Computed values

Calculations on TiSn2SiO8 (space group P3m1) with MACE-MPA-0 (machine-learned potential) (remark: doubtful: the cell and its end members may not have kept one structure) yield a ΔE_mix vs. P3m1 TiSi3O8 and P3m1 TiSn3O8 of 8.755 meV/atom.